Computed values

Sn3Si2C3 (Fmm2), cell parameters taken from Ge3Si2C3 | DFT (r2SCAN) | mean nearest-neighbour distance: 1.950 Å | average distance from the Sn site to its 4 nearest neighbors: 2.260 Å
ordered W1.5Mo0.5Ru (Cmmm), cell parameters taken from Nb3MoRu2 | DFT (r2SCAN) | mean nearest-neighbour distance: 2.690 Å | average W-site bond length (first coordination sphere): 2.830 Å
CsCl2 (C2/m), cell parameters taken from CsBr2 | DFT-PBEsol | mean nearest-neighbour distance: 2.801 Å | average Cl-site bond length (first coordination sphere): 2.468 Å
SrGeTa2O8 (C2/m), cell parameters taken from SrGeV2O8 | DFT (r2SCAN) | mean nearest-neighbour distance: 1.888 Å | average distance from the Ta site to its 4 nearest neighbors: 1.844 Å